formula	functional	remark	result
1L arsenene/Cu₃Au (111)	r2SCAN+rVV10 with HSE06 band edges	this method failed a lab check: a barrier's change between two contacts, against spectra	electron barrier 0.687 eV; hole barrier 1.418 eV
Bi/AlP (001) Schottky contact	r2SCAN with HSE06 band edges	this method failed a lab check: a barrier's change between two contacts on one III–V crystal; this method failed a lab check: a barrier's change between two nitrides or other such compounds on Si or Ge	electron barrier 0.49 eV; hole barrier 1.76 eV
cubic VN (100)/tetragonal InGaSb₂ (001) [zincblende (100)] interface	r2SCAN+rVV10	-	shortest distance across 2.29 Å; interface dipole -0.72 eV
In0.625Ga0.375As/Al0.5625Ga0.4375As0.5625Sb0.4375 on InP(001)	HSE06+SOC	-	electron barrier from the first layer into the second 0.987 eV; hole barrier from the first layer into the second -0.065 eV; calculated first layer's gap 0.536 eV; calculated second layer's gap 1.457 eV
L12-ordered CuAu₃ (111)/monoclinic Pd₅B₂ (100) interface	r2SCAN+rVV10	-	work of separation 2.75 J/m²; shortest distance across 2.58 Å
R-3m CuCrO2(1-102) on F-43m CdSe(100)	r2SCAN+rVV10	-	work of separation 0.76 J/m²; shortest distance across 2.26 Å; interface dipole -0.09 eV
P-4m2 AlInP2(100) [zincblende (110)] on P63cm GdInO3(11-20)	r2SCAN+rVV10	-	work of separation 1.50 J/m²; shortest distance across 1.78 Å; interface dipole 1.59 eV
Fd-3m YIr2(100) on Pca21 CoAsS(010)	r2SCAN+rVV10 with HSE06 band edges	this method failed a lab check: a barrier's change between two metals on one substrate	electron barrier 0.73 eV; hole barrier 1.06 eV
Fm-3m NdTe(100) on R-3 In6WO12(11-20)	r2SCAN+rVV10	-	shortest distance across 2.22 Å; interface dipole 0.20 eV
Cmm2 V2MoO8(010) on P-3m1 La2O2S(0001)	r2SCAN+rVV10	-	work of separation 1.57 J/m²; shortest distance across 1.83 Å; interface dipole 1.60 eV
film of largely disordered Ca₃Mo on amorphous HfO₂, with 7 interfacial O atoms per nm²	r2SCAN	a learned potential made the glass; this method failed its lab check	effective work function 3.353 eV
hexagonal YSi₂ (112̄0)/orthorhombic MgTe₂O₅ (010) interface	r2SCAN+rVV10	-	shortest distance across 2.28 Å; interface dipole -0.15 eV
P63/mmc PtSn(10-10) on Pnma Sb2S3(100)	r2SCAN+rVV10	-	shortest distance across 2.48 Å; interface dipole 0.19 eV
interface between Nb (110) and Pd₂Si (112̄1) (Fe2P type)	r2SCAN+rVV10	-	spacing 2.01 Å
Cmcm BaCu4S3(010) on P4/nmm TmOI(001)	r2SCAN+rVV10	-	work of separation 0.29 J/m²; shortest distance across 3.75 Å; interface dipole -0.44 eV
CsCl-type YAg (111)/rhombohedral Ga₂O₃ (0001) interface	r2SCAN+rVV10	this method failed a lab check: work of separation	work of separation 3.75 J/m²